Calculated properties

LDA run on HfZr4NbN6 (P3m1), substitutional S on the N site (site 5 of 6), 1 out of 18 finished: near-Fermi-level density of states (DOS, window half-width ≈ 0.4 eV) = 0.356 states/eV per atom
r2SCAN run on RuCo5Ni4 (Pm), substitutional Mn on the Co site (site 3 of 5), 10% Mn doping finished: near-Fermi-level density of states (DOS, window half-width ≈ 0.4 eV) = 0.768 states/eV per atom, spin polarisation in the vicinity of the Fermi level = -46.06 %, total spin magnetic moment of the cell = 27.61 Bohr magnetons, largest local spin magnetic moment μ_spin = 3.453 Bohr magnetons
PBEsol run on Hf3TiNbN5 (R3m), neutral Nb vacancy, 40-atom host supercell finished: near-Fermi-level density of states (DOS, window half-width ≈ 0.4 eV) = 0.328 states/eV per atom
r2SCAN run on Rh2ZnGe (P4/mmm), Co substituting for Rh, 1 in 16 finished: near-Fermi-level density of states (DOS, window half-width ≈ 0.4 eV) = 0.408 states/eV per atom
PBEsol run on ZrPdGe (P21/m), neutral antisite Pd on the Zr sublattice (next to 5 Ge, 6 Pd and 4 Zr), 36-atom host supercell finished: near-Fermi-level density of states (DOS, window half-width ≈ 0.4 eV) = 0.395 states/eV per atom
HSE06+D3(BJ) run on IrNiSe4 (C2/m), substitutional Cl on the Se site (next to 2 Ir and 1 Ni), 1 out of 24 finished: near-Fermi-level density of states (DOS, window half-width ≈ 0.4 eV) = 0.242 states/eV per atom
PBEsol run on TiPd4Al3 (R-3m), neutral antisite Al on the Ti sublattice, 32-atom host supercell finished: near-Fermi-level density of states (DOS, window half-width ≈ 0.4 eV) = 0.511 states/eV per atom
r2SCAN+SOC run on ScGe2 (C2/c), substitutional Al on the Ge site (site 2 of 3), 1 out of 32 finished: near-Fermi-level density of states (DOS, window half-width ≈ 0.4 eV) = 0.389 states/eV per atom
TASK run on Co4Ag5Cu3 (P3m1) finished: near-Fermi-level density of states (DOS, window half-width ≈ 0.4 eV) = 0.567 states/eV per atom, spin polarisation in the vicinity of the Fermi level = -56.80 %, largest local spin magnetic moment μ_spin = 2.063 Bohr magnetons
HSE06 run on YRuZn4 (F-43m), neutral antisite Y on the Zn sublattice, 24-atom host supercell finished: near-Fermi-level density of states (DOS, window half-width ≈ 0.4 eV) = 0.264 states/eV per atom
LDA run on La3GaO (C2/m) finished: near-Fermi-level density of states (DOS, window half-width ≈ 0.4 eV) = 0.917 states/eV per atom
HSE06 run on Pt (P63/mmc) finished: near-Fermi-level density of states (DOS, window half-width ≈ 0.4 eV) = 1.174 states/eV per atom
HSE06 run on FeTi2Si2 (C2/m), substitutional Sb on the Si site (next to 3 Fe, 1 Si and 5 Ti), 1 out of 12 (remark: doubtful: the average over energy may be far from the value at the Fermi level itself, and can even change the other way) finished: near-Fermi-level density of states (DOS, window half-width ≈ 0.4 eV) = 0.376 states/eV per atom
r2SCAN+D3(BJ) run on VMo6 (R-3m), neutral Mo vacancy (next to 5 Mo and 3 V), 28-atom host supercell finished: near-Fermi-level density of states (DOS, window half-width ≈ 0.4 eV) = 0.634 states/eV per atom
r2SCAN+SOC run on D022 TaPd3 (I4/mmm), substitutional Sn on the Ta site, 11.1% Sn doping finished: near-Fermi-level density of states (DOS, window half-width ≈ 0.4 eV) = 0.367 states/eV per atom
mBEEF run on CrIr3 (Pmmn), neutral Ir vacancy (site 1 of 2), 32-atom host supercell finished: near-Fermi-level density of states (DOS, window half-width ≈ 0.4 eV) = 0.832 states/eV per atom, spin polarisation in the vicinity of the Fermi level = 18.52 %, total spin magnetic moment of the cell = 7.384 Bohr magnetons, largest local spin magnetic moment μ_spin = 2.079 Bohr magnetons
MS1 run on Ti5Ta3C4 (Cm), substitutional Si on the C site (next to 2 Ta and 4 Ti), 1 out of 8 finished: near-Fermi-level density of states (DOS, window half-width ≈ 0.4 eV) = 0.618 states/eV per atom
r2SCAN+SOC run on δ′-Ti2N, substitutional Si on the Ti site, 1 out of 20 finished: near-Fermi-level density of states (DOS, window half-width ≈ 0.4 eV) = 0.470 states/eV per atom
MS-PBEl run on V3B2 (P4/mbm) finished: near-Fermi-level density of states (DOS, window half-width ≈ 0.4 eV) = 0.375 states/eV per atom
HSE06 run on NbCoCu (Amm2), substitutional Ir on the Co site (6-fold site), 1 out of 12 finished: near-Fermi-level density of states (DOS, window half-width ≈ 0.4 eV) = 0.553 states/eV per atom, spin polarisation in the vicinity of the Fermi level = -13.46 %, total spin magnetic moment of the cell = 30.8 Bohr magnetons, largest local spin magnetic moment μ_spin = 2.177 Bohr magnetons
SCAN run on PtPdV6Ge4 (Pm) finished: near-Fermi-level density of states (DOS, window half-width ≈ 0.4 eV) = 0.666 states/eV per atom
BEEF-vdW run on SrCuSb (P63/mmc) finished: near-Fermi-level density of states (DOS, window half-width ≈ 0.4 eV) = 0.195 states/eV per atom
optB88-vdW run on Ru7IrSi8 (Fmmm) (remark: doubtful) finished: near-Fermi-level density of states (DOS, window half-width ≈ 0.4 eV) = 0.355 states/eV per atom
rev-vdW-DF2 run on A15 Ta3Sn finished: near-Fermi-level density of states (DOS, window half-width ≈ 0.4 eV) = 1.003 states/eV per atom